r2SCAN predicts that tetragonal Al2 Co1 Ir2 Pd1 Ti2 (#115) has a number of electrons in occupied 4d states per Pd atom of 9.2, an E_F-referenced center of mass of the occupied Pd 4d partial DOS of -4.22 eV, a number of electrons in occupied 3p states per Al atom of 2.5 and an E_F-referenced center of mass of the occupied Al 3p partial DOS of -4.09 eV.
r2SCAN predicts that MgAm2(BO3)2 (C2/m) has a number of electrons in occupied 2p states per O atom of 4.9 and a barycentre of the filled part of the O 2p band referenced to the valence band edge E_v of -6.94 eV.
r2SCAN gives SrYSn6 (P4/mmm) an ε_2 at 3 eV excluding the intraband (Drude) term of 9.8 and an ε_2 at 5 eV excluding the intraband (Drude) term of 5.9.
r2SCAN gives orthorhombic In2 Pd1 Ti1 (#63) a Pd quadrupolar coupling constant C_Q (absolute value) of 31.0 MHz, a highest nuclear quadrupole resonance frequency of palladium of 8.85 MHz, an EFG tensor eigenvalue V_zz for In of 6.90 ×10²¹ V/m², an EFG asymmetry parameter η at the In site of 0.88, an In quadrupolar coupling constant C_Q (absolute value) of 129 MHz and a highest nuclear quadrupole resonance frequency of indium of 20.1 MHz.